## Bi2Sb2S3Te3 (space group Cm), neutral vacant sulfur site (site 3 of 3), relative to the pure elements, supercell of 30 atoms
MACE-MPA-0+D3(BJ) (machine-learned potential) results
defect formation energy: 1.73 eV

## TiWTa4Al18 (space group Cmmm), neutral vacant aluminum site (next to 8 Al, 2 Ta, 1 Ti and 1 W), relative to the pure elements, supercell of 48 atoms
GGA-PBEsol results
defect formation energy: 2.29 eV

## GaAl2As3 (space group P3m1), neutral aluminum interstitial, relative to the pure elements, supercell of 36 atoms
GGA-PBEsol results
remark: doubtful: it includes the strain energy of another functional's geometry
defect formation energy: 2.40 eV

## lithium gallium telluride (space group P-4m2), neutral vacant tellurium site, relative to the pure elements, supercell of 32 atoms
GGA-PBEsol results
defect formation energy: 2.21 eV

## Sr2NbTiO6 (space group P4/mmm), neutral vacant strontium site, relative to the pure elements, supercell of 30 atoms
GGA-PBEsol results
defect formation energy: 3.53 eV

## ordered GeS0.2Te0.8 (space group Cm), neutral vacant germanium site (site 2 of 5), relative to the pure elements, supercell of 30 atoms
rev-vdW-DF2 results
remark: doubtful: it includes the strain energy of another functional's geometry
defect formation energy: 0.72 eV

## NaTlSb2Te4 (space group P-1), neutral thallium on the tellurium site (next to 2 Na, 3 Sb and 1 Tl), relative to the pure elements, supercell of 32 atoms
GGA-PBEsol results
remark: doubtful
defect formation energy: 1.80 eV

## CoAuSi4 (space group C2/m), neutral Si-on-Au antisite, under -0.8% of biaxial strain in the (10-10) plane (on the ordered crystal's own axes), 24-atom cell, from the pure elements
GGA-PBE results
defect formation energy: 0.34 eV

## ordered In0.5Ga0.5S (space group P-6m2), neutral gallium on the indium site, relative to the pure elements, supercell of 32 atoms
LDA results
remark: doubtful: it includes the strain energy of another functional's geometry
defect formation energy: -0.21 eV

## LiCo2 (space group P6_3/mmc), neutral lithium on the cobalt site (site 1 of 2), 36-atom supercell, Li-rich conditions
AM05 results
remark: doubtful: it includes the strain energy of another functional's geometry
defect formation energy: 0.85 eV

## TaSSe (space group P6_3mc), neutral vacant sulfur site, relative to the pure elements, supercell of 24 atoms
PBE+D3(BJ) results
defect formation energy: 3.27 eV

## rock salt sodium fluoride (space group Fm-3m), neutral vacant sodium site, 32-atom supercell, F-rich conditions
PW91 results
defect formation energy: 0.29 eV

## AlInGaPSb2 (space group P2_1), neutral vacant phosphorus site, relative to the pure elements, supercell of 24 atoms
r²SCAN results
defect formation energy: 2.99 eV

## BiSb3Se3Te3 (space group Cm), neutral vacant selenium site (site 2 of 3), relative to the pure elements, supercell of 30 atoms
r²SCAN+D4 results
remark: doubtful: it includes the strain energy of another functional's geometry
defect formation energy: 1.63 eV

## GeSi2O6 (space group C2), neutral vacant oxygen site (site 2 of 3), relative to the pure elements, supercell of 36 atoms
PBE+D3(BJ) results
remark: doubtful: it includes the strain energy of another functional's geometry
defect formation energy: 4.02 eV

## hexagonal lanthanum oxysulfide, neutral oxygen interstitial, relative to the pure elements, supercell of 30 atoms
MACE-MPA-0+D3(BJ) (machine-learned potential) results
defect formation energy: -1.03 eV